Simulation summary

Task: estimate the DFT-r2SCAN result for Ni6GaSi [P4/mmm, #123].
Answer: shear elastic modulus 109 GPa and E 281 GPa

Task: estimate the DFT-r2SCAN result for the HfMn4Ni15(1 0 0) surface [P4/mmm, #123].
Answer: surface energy 2.45 J m⁻²